{"formula": "clean NiAl(110) surface", "case": "ordered monolayer of the thiol C12H26S (R-SH → RS* + ½ H2, R = dodecyl), packing density 4.33 molecules/nm², 1 per supercell", "xc": "rev-vdW-DF2", "remark": "this kind of calculation missed its lab check; such changes were mostly too negative", "work function shift ΔΦ on coating [eV]": -1.30}
{"formula": "bare Rh(111)", "case": "ordered monolayer of the phosphonic acid C8H19O3P (R-PO(OH)2 → RPO3* + H2, R = octyl), 4.6 molecules per nm², 2 per cell", "xc": "rev-vdW-DF2", "remark": "this kind of calculation missed its lab check; such changes were mostly too negative", "work function shift ΔΦ on coating [eV]": -1.17}
{"formula": "adsorbate-free monoclinic ZrO2(001) surface", "case": "ordered monolayer of the alcohol C8H18O (R-OH → RO* + H*, R = octyl, H* on a surface anion), packing density 2.48 molecules/nm², 2 per supercell", "xc": "BEEF-vdW on rev-vdW-DF2 geometries", "remark": "this kind of calculation missed its lab check; such changes were mostly too negative; the surface may rebuild to a lower form", "WF shift vs. uncoated substrate (flat-band vacuum-level step) [eV]": -0.92}
{"formula": "uncoated rutile-phase TiO2(110)", "case": "ordered monolayer of the alcohol C12H26O (R-OH → RO* + H*, R = dodecyl, H* on a surface anion), packing density 5.23 molecules/nm², 2 per supercell", "xc": "r2SCAN+rVV10 on rev-vdW-DF2 geometries", "remark": "this kind of calculation missed its lab check; sensitive to the slab's thickness; such changes were mostly too negative; not every molecule is bonded to the surface; protons moved, so the layer isn't quite the equation's product", "WF shift vs. uncoated substrate (flat-band vacuum-level step) [eV]": -1.65}